Relaxed structures from a DFT study of the gas-phase protolysis HfCl4 + (CH3)3CNH2 → Hf((CH3)3CNH)Cl3 + HCl

They can include metastable forms and fragments. Learned potentials proposed many of the starting structures.

A free molecule (4 C, 3 Cl, 10 H, 1 Hf and 1 N atoms, singlet), relaxed in ωB97X-D3(BJ):
19
pbc="F F F"
Hf 1.386 2.004 -0.797
C -0.443 -0.794 1.713
H -0.656 -1.87 1.812
H -1.239 -0.242 2.239
H 0.514 -0.578 2.213
C -0.383 -0.382 0.237
C -1.72 -0.669 -0.458
H -2.536 -0.107 0.023
H -1.674 -0.371 -1.517
H -1.969 -1.741 -0.405
C 0.75 -1.133 -0.47
H 1.717 -0.948 0.024
H 0.821 -0.837 -1.531
H 0.571 -2.218 -0.451
N -0.089 1.06 0.146
H -0.788 1.613 0.634
Cl 0.959 4.262 -0.394
Cl 1.303 1.559 -3.102
Cl 3.475 1.394 0.085

The reactants' complex (4 C, 4 Cl, 11 H, 1 Hf and 1 N atoms, singlet), relaxed in ωB97X-D3(BJ):
21
pbc="F F F"
Hf -0.465 1.54 2.263
Cl -0.551 3.161 3.954
Cl -1.765 2.728 0.693
Cl -1.524 -0.172 3.499
Cl 1.873 1.465 2.055
C 1.411 -1.218 -0.277
H 1.167 -2.179 0.206
H 2.033 -0.63 0.41
H 2.003 -1.438 -1.178
C 0.14 -0.463 -0.665
C -0.721 -1.328 -1.595
H -1.647 -0.801 -1.88
H -0.171 -1.564 -2.519
H -0.995 -2.279 -1.11
C 0.471 0.868 -1.341
H -0.443 1.423 -1.598
H 1.032 0.68 -2.269
H 1.092 1.501 -0.691
N -0.646 -0.2 0.593
H -0.681 -1.064 1.13
H -1.614 -0.029 0.322
